First-principles data

1. orthorhombic GaLiSeS in I212121, No. 24, (001) in-plane biaxial strain of -1.5%: r2SCAN atomic volume 21.3 A^3/atom